Calculated properties

With HSE12s, we obtain for hexagonal Al$_6$Zn$_2$Ni (space group P-62m) a density of states within about 0.2 eV of the Fermi level of 0.244 states/eV per atom. With r2SCAN+D3(BJ)-ATM, we obtain for the (001) face of tetragonal AlGaHf (space group P4/nmm) (film thickness 20.9 Å) a density of states within about 0.2 eV of the Fermi level of 0.432 states/eV per atom. Calculations on the (010) face of orthorhombic RuW$_2$HfO$_8$ (space group Cmm2) (film thickness 6.9 Å) with DFT (PBEsol) yield a density of states within about 0.2 eV of the Fermi level of 0.483 states/eV per atom. Calculations on the (100) surface of Ti2CuH2 (space group I4/mmm) (4.7 Å film) with optB88-vdW yield a density of states within about 0.2 eV of the Fermi level of 0.867 states/eV per atom. With r2SCAN+SOC, we obtain for the (10-10) surface of Sc2HfB6 (space group P6/mmm) (14.1 Å film) a density of states within about 0.2 eV of the Fermi level of 0.273 states/eV per atom. Calculations on the (010) face of orthorhombic Pt$_2$B (space group Fddd) (film thickness 10.7 Å) with rVV10 yield a density of states within about 0.2 eV of the Fermi level of 0.389 states/eV per atom. With DFT-LDA, we obtain for the (010) face of orthorhombic Bi$_2$La$_3$Te (space group Immm) (film thickness 9.8 Å) (remark: doubtful) a density of states within about 0.2 eV of the Fermi level of 0.304 states/eV per atom. With DFT-LDA, we obtain for the (101) face of tetragonal RuCr$_2$V$_3$ (space group P4/mmm) (film thickness 11.0 Å) a density of states within about 0.2 eV of the Fermi level of 0.947 states/eV per atom.